DFT-PBEsol run on W2Ni2AgAu (Imma) finished: energy of formation = 0.04 eV per atom
PET-OMat-S (machine-learned potential) run on TiRuPt₂Si₅ (P3m1, #156) finished: energy of formation = -0.54 eV per atom
DFT-PBEsol run on Sc₆Sn₂S (P-3m1, #164) finished: energy of formation = -0.82 eV per atom
RPA@r²SCAN run on HgSb₂ (P-3m1, #164) finished: energy of formation = 0.07 eV per atom
MACE-MPA-0 (machine-learned potential) run on Pb₂BeZnSe₄ (Pmmm, #47) finished: energy of formation = -0.21 eV per atom
DFT-HSE06 run on ScRuIn₅ (P4/mmm, #123) finished: energy of formation = -0.31 eV per atom
BEEF-vdW run on Cu2ZnSnS2Se2 (Fmm2) finished: energy of formation = -0.45 eV per atom
rSCAN run on LuBiAl2O6 (P4/mmm) (remark: doubtful: it includes the strain energy of another functional's geometry) finished: energy of formation = -2.88 eV per atom
RPA@r²SCAN run on TiRhCu4 (F-43m) finished: energy of formation = -0.16 eV per atom
DFT-PBEsol run on Cs₂CdSnTeSe₃ (Cmc2₁, #36) finished: energy of formation = -0.78 eV per atom
DFT (LDA) run on PdGe₄ (Ccce, #68) (remark: doubtful: it includes the strain energy of another functional's geometry) finished: energy of formation = -0.08 eV per atom
DFT-HSE06 run on Sc₈AsP₃Te₄ (R-3m, #166) finished: energy of formation = -1.57 eV per atom